{"formula": "TlSr3Fe4O12", "sg": "Amm2", "xc": "r²SCAN+U", "formation energy per atom [eV/atom]": -1.92}
{"formula": "Sr2CrO4", "sg": "Fd-3m", "xc": "r²SCAN+U", "formation energy per atom [eV/atom]": -2.53}
{"formula": "Ru2AlB2", "sg": "Cmmm", "xc": "DFT (PBE)", "formation energy per atom [eV/atom]": -0.35}
{"formula": "TiMnCu", "sg": "P4/nmm", "xc": "DFT (r2SCAN)", "formation energy per atom [eV/atom]": -0.08}
{"formula": "LaNi3Zn2", "sg": "P6/mmm", "xc": "DFT (r2SCAN)", "formation energy per atom [eV/atom]": -0.34}
{"formula": "ThPtPb", "sg": "F-43m", "xc": "DFT (r2SCAN)", "formation energy per atom [eV/atom]": -1.03}
{"formula": "Sc2WB6", "sg": "P6/mmm", "xc": "DFT (PBE)", "formation energy per atom [eV/atom]": -0.78}
{"formula": "La3Au4Sn4", "sg": "Immm", "xc": "DFT (r2SCAN)", "formation energy per atom [eV/atom]": -0.81}
{"formula": "KAl(SO4)2", "sg": "P-3", "xc": "DFT (PBE)", "formation energy per atom [eV/atom]": -1.86}
{"formula": "Y4AsP2", "sg": "C2/c", "xc": "DFT (r2SCAN)", "formation energy per atom [eV/atom]": -1.57}
{"formula": "Mn2O3(OH)", "sg": "Pm", "xc": "r²SCAN+U", "formation energy per atom [eV/atom]": -1.75}
{"formula": "Gd3Au4Bi4", "sg": "P-43m", "xc": "DFT (r2SCAN)", "formation energy per atom [eV/atom]": -0.62}
{"formula": "Ca5Ru9Si4", "sg": "R-3m", "case": "no spin", "xc": "DFT (r2SCAN)", "formation energy per atom [eV/atom]": -0.28}
{"formula": "CO2", "sg": "Pa-3", "xc": "DFT (r2SCAN)", "formation energy per atom [eV/atom]": -1.36}
{"formula": "NiThTe", "sg": "Pnma", "xc": "r²SCAN+rVV10", "formation energy per atom [eV/atom]": -0.90}
{"formula": "Tm2WOs3", "sg": "P63/mmc", "case": "no spin", "xc": "DFT (PBE)", "formation energy per atom [eV/atom]": -0.32}
{"formula": "K17Pb2", "sg": "C2/m", "xc": "DFT (r2SCAN)", "formation energy per atom [eV/atom]": -0.06}
{"formula": "Hf3InN", "sg": "Pm-3m", "xc": "r²SCAN+rVV10", "formation energy per atom [eV/atom]": -0.84}
{"formula": "Fe2Mo2O9", "sg": "R-3", "xc": "r²SCAN+U", "formation energy per atom [eV/atom]": -1.75}
{"formula": "D019 Mn3Ga", "sg": "P63/mmc", "xc": "DFT (r2SCAN)", "formation energy per atom [eV/atom]": -0.15}
{"formula": "Na2Ni2F9", "sg": "R3", "xc": "r²SCAN+U", "formation energy per atom [eV/atom]": -2.07}
{"formula": "Mn2TeO6", "sg": "P312", "xc": "r²SCAN+U", "formation energy per atom [eV/atom]": -1.67}
{"formula": "RaSiN2", "sg": "Cmce", "xc": "DFT (r2SCAN)", "formation energy per atom [eV/atom]": -1.26}
{"formula": "Tl2SnTe2", "sg": "R-3m", "xc": "r²SCAN+rVV10", "formation energy per atom [eV/atom]": -0.30}